Computed values

PtInGa in F-43m, (110) surface, 4.4 Å film by DFT-PBE => mean distance to the nearest neighbour 2.584 Å, distance between the film's outermost nuclei 3.008 Å, shortest distance between two atoms 2.486 Å
Ga3AlPAs3 in Cm, (010) facet, slab thickness = 7.9 Å by DFT-r2SCAN => mean distance to the nearest neighbour 2.386 Å, distance between the film's outermost nuclei 6.552 Å, shortest distance between two atoms 2.328 Å
hcp Pb in P63/mmc, (0001) surface, 11.7 Å film by DFT-PBEsol => mean distance to the nearest neighbour 3.399 Å, distance between the film's outermost nuclei 8.540 Å, shortest distance between two atoms 3.399 Å
titanium(III) oxybromide (TiOBr) in Pmmn, two-dimensional crystal, 2-layer by PBE+D3(BJ) => mean distance to the nearest neighbour 2.179 Å, height between the outermost atoms 13.25 Å, mean spacing of the layers 7.991 Å
TiFeSb, (110)-oriented film, ~8 Å thick, outermost Ti replaced by Sc by DFT-PBEsol => mean distance to the nearest neighbour 2.476 Å, height between the outermost atoms 6.215 Å, distance from a replaced site to the nearest atom of the rest of the film 2.547 Å
MnFeB2 in Pmn21, (100) facet, slab thickness = 5.9 Å by DFT-PBEsol => mean distance to the nearest neighbour 1.913 Å, distance between the film's outermost nuclei 4.437 Å, shortest distance between two atoms 1.750 Å
Al3In2GaSe6, two-dimensional crystal by DFT-r2SCAN => mean distance to the nearest neighbour 2.466 Å, height between the outermost atoms 5.209 Å, lattice constant a 3.833 Å, lattice constant b 20.00 Å, mean distance from In to its 4 nearest neighbours 2.672 Å, mean distance from Al to its 4 nearest neighbours 2.477 Å
CoNi in R-3m, (10-10) facet, slab thickness = 3.5 Å by DFT-PBEsol => mean distance to the nearest neighbour 2.349 Å, distance between the film's outermost nuclei 2.627 Å, shortest distance between two atoms 2.302 Å
baddeleyite-type titania, (001) facet, slab thickness = 7.5 Å by DFT-PBE => mean distance to the nearest neighbour 1.838 Å, distance between the film's outermost nuclei 6.877 Å, shortest distance between two atoms 1.788 Å
ZrTiGeSi3 in C2, (100) facet, slab thickness = 8.7 Å by DFT-PBEsol => mean distance to the nearest neighbour 2.561 Å, distance between the film's outermost nuclei 6.504 Å, shortest distance between two atoms 2.462 Å
WSeTe in Imm2, two-dimensional crystal, 2-layer by rev-vdW-DF2 => mean distance to the nearest neighbour 2.608 Å, height between the outermost atoms 10.72 Å, mean spacing of the layers 6.969 Å
ScCd3 in P63/mmc, (0001) surface, 4.8 Å film by DFT-r2SCAN => mean distance to the nearest neighbour 2.969 Å, distance between the film's outermost nuclei 2.893 Å, shortest distance between two atoms 2.969 Å
YPaO4 in I41/amd, (110) facet, slab thickness = 3.8 Å by DFT-r2SCAN => mean distance to the nearest neighbour 2.148 Å, distance between the film's outermost nuclei 1.986 Å, shortest distance between two atoms 2.142 Å
PdNiGeSi in Pmn21, (010) surface, 16.6 Å film by DFT (LDA) => mean distance to the nearest neighbour 2.337 Å, distance between the film's outermost nuclei 15.73 Å, shortest distance between two atoms 2.241 Å
InGaSb2 in P3m1, (11-20) surface, 4.5 Å film by DFT-PBE => mean distance to the nearest neighbour 2.691 Å, distance between the film's outermost nuclei 3.057 Å, shortest distance between two atoms 2.646 Å
MgZnF4 in P-421m, (100) facet, slab thickness = 4.7 Å by DFT-PBE => mean distance to the nearest neighbour 1.953 Å, distance between the film's outermost nuclei 4.354 Å, shortest distance between two atoms 1.933 Å